Formula & Space group & Functional & Result \\
\hline
Cs2CdF4 & I4/mmm & r2SCAN+rVV10 & crystallographic density Dx 5.23 g/cm3; decomposition energy (negative if stable) -7 meV/atom; energy of cohesion 3.75 eV/atom \\
CoWN2 & P6_3/mmc & DFT (r2SCAN) & crystallographic density Dx 11.65 g/cm3; decomposition energy (negative if stable) 0 meV/atom; energy of cohesion 5.92 eV/atom \\
CsCuO & Cmcm & DFT-PBE & crystallographic density Dx 4.29 g/cm3; decomposition energy (negative if stable) -64 meV/atom; energy of cohesion 3.42 eV/atom \\
CeYNi4 & F-43m & DFT (r2SCAN) & crystallographic density Dx 8.48 g/cm3; energy of cohesion 4.78 eV/atom; density of states at the Fermi energy 1.01 per eV per atom \\
LiCuGe & P4/nmm & DFT (r2SCAN) & crystallographic density Dx 5.03 g/cm3; energy of cohesion 3.26 eV/atom; density of states at the Fermi energy 0.406 per eV per atom \\
Re5Ni & P-62m & DFT (r2SCAN) & crystallographic density Dx 19.54 g/cm3; decomposition energy (negative if stable) 54 meV/atom; energy of cohesion 7.09 eV/atom; density of states at the Fermi energy 0.77 per eV per atom \\
P4O6S2 & C2/c & r2SCAN+D4 & crystallographic density Dx 2.18 g/cm3; decomposition energy (negative if stable) 94 meV/atom \\
YbCuBi & P63/mmc & DFT (r2SCAN) & crystallographic density Dx 10.37 g/cm3; decomposition energy (negative if stable) 76 meV/atom; energy of cohesion 3.27 eV/atom; density of states at the Fermi energy 0.24 per eV per atom \\